First-principles data

When polar Pca2₁ ZrO₂ containing Sr on 6.25% of cation sites together with compensating O-site vacancies on 3.12% of O sites ((111) film, in-plane biaxial strain 0%, a single quasi-random Zr₃₀Sr₂O₆₂ configuration, best (lowest) unconstrained path found for reversing P in 32 f.u.) is calculated with r2SCAN+rVV10, the VTS per cation is 34.24 Å^3 and the theoretical bandgap (at the transition state) is 4.05 eV.
When an N dangling bond backed by three Ga, with the N replaced by S, near the Si₃N₄/polar GaN interfaces (1.0 Å into the GaN from its (0001̄) nitrogen-face interface with Si₃N₄ (interface 2)) is calculated with HSE (remark: one site in one model), the net magnetic moment (spin only) in charge state +1 is 1 Bohr magnetons, the shortest bond distance from the S atom, to a neighbouring Ga, charge state +1 is 2.226 Å, the IAO charge on the sulfur atom (q = +1) is -0.15 e and the Hirshfeld spin population of the most spin-polarized atom, N, charge state +1 is 0.66 Bohr magnetons.
We ran r²SCAN on an O atom (bonded to 3 In; to 4 In without the defect; 3.29 Å from the defect) at an O vacancy (charge +2; the missing O was bonded to 2 In and 1 Zn; nearest metals In at 2.4 Å, Zn at 2.5 Å, In at 2.6 Å, In at 3.3 Å and In at 3.6 Å) in In-Ga-Zn oxide (amorphous, 10:1:1 metal atomic ratio) (remark: not checked against measurements; a learned potential made the glass; the structure isn't a minimum in HSE06; includes a lasting rearrangement of the glass; without the cell's charged background, about 0.2 eV higher per unit of positive charge; with the core hole its sign may differ) and found that its O 1s XPS binding energy shift (initial-state approximation) referenced to the mean of all O sites in the defect-free film is 0.29 eV and its initial-state oxygen 1s core-electron binding energy minus that of the same atom without the defect is -0.01 eV.
When a boron–zirconium defect pair (B_Si–Zr_Si) in α-quartz SiO₂ (lowest-energy configuration for each charge state) is calculated with r²SCAN (remark: not checked against measurements), the transition level ε(-1/0) measured from the VBM is 1.32 eV, the ∂(ε(0/-1) − E_VBM)/∂P is 17 meV/GPa and the linear pressure coefficient of E_CBM − ε(0/-1) is 76 meV/GPa.